Computed values

antiperovskite AlGd<sub>3</sub>C by DFT-r2SCAN => reflectance at 450 nm 43 %, reflectance at 550 nm 48 %, reflectance at 633 nm 47 %, reflectance at 650 nm 47 %
ZrGa2 [I41/amd] by DFT-r2SCAN => reflectance at 450 nm 56 %, reflectance at 550 nm 55 %, reflectance at 633 nm 52 %, reflectance at 650 nm 53 %
Ir<sub>2</sub>Sr<sub>3</sub>Ge<sub>4</sub> [C2/m] by DFT-r2SCAN => reflectance at 450 nm 42 %, reflectance at 550 nm 42 %, reflectance at 633 nm 40 %, reflectance at 650 nm 41 %
La2Pt4CuGa3 [P-4m2] by DFT-r2SCAN => reflectance at 450 nm 48 %, reflectance at 550 nm 50 %, reflectance at 633 nm 59 %, reflectance at 650 nm 60 %
FeCaSi [P4/nmm] by DFT-r2SCAN => reflectance at 450 nm 46 %, reflectance at 550 nm 49 %, reflectance at 633 nm 53 %, reflectance at 650 nm 53 %
SrPd2Ga3 [Cmcm] by DFT-r2SCAN => reflectance at 450 nm 51 %, reflectance at 550 nm 57 %, reflectance at 633 nm 55 %, reflectance at 650 nm 54 %
RhPdCuZn [F-43m] by DFT-r2SCAN => reflectance at 450 nm 57 %, reflectance at 550 nm 56 %, reflectance at 633 nm 58 %, reflectance at 650 nm 59 %
NiWSi [Pnma] by DFT-r2SCAN => reflectance at 450 nm 49 %, reflectance at 550 nm 50 %, reflectance at 633 nm 48 %, reflectance at 650 nm 48 %
La3Mg3IrPt2 [P-62m] by DFT-r2SCAN => reflectance at 450 nm 41 %, reflectance at 550 nm 48 %, reflectance at 633 nm 61 %, reflectance at 650 nm 61 %
Pd<sub>5</sub>CaSrGe<sub>2</sub> [P4/mmm] by DFT-r2SCAN => reflectance at 450 nm 54 %, reflectance at 550 nm 55 %, reflectance at 633 nm 56 %, reflectance at 650 nm 56 %
Al<sub>14</sub>ZnAg [Amm2] by DFT-r2SCAN => reflectance at 450 nm 91 %, reflectance at 550 nm 90 %, reflectance at 633 nm 89 %, reflectance at 650 nm 89 %
IrNi<sub>2</sub>Ca<sub>2</sub> [C2/c] by DFT-r2SCAN => reflectance at 450 nm 48 %, reflectance at 550 nm 50 %, reflectance at 633 nm 53 %, reflectance at 650 nm 54 %
Al<sub>2</sub>In<sub>3</sub>Zr<sub>3</sub> [P-62m] by DFT-r2SCAN => reflectance at 450 nm 46 %, reflectance at 550 nm 51 %, reflectance at 633 nm 50 %, reflectance at 650 nm 50 %
In<sub>3</sub>RhNi<sub>2</sub>Y<sub>3</sub> [P-62m] by DFT-r2SCAN => reflectance at 450 nm 52 %, reflectance at 550 nm 49 %, reflectance at 633 nm 47 %, reflectance at 650 nm 48 %
Zn<sub>4</sub>CuPt<sub>3</sub>Sr<sub>2</sub> [P-4m2] by DFT-r2SCAN => reflectance at 450 nm 51 %, reflectance at 550 nm 64 %, reflectance at 633 nm 65 %, reflectance at 650 nm 64 %
Ir<sub>4</sub>YSr [F-43m] by DFT-r2SCAN => reflectance at 450 nm 65 %, reflectance at 550 nm 72 %, reflectance at 633 nm 71 %, reflectance at 650 nm 71 %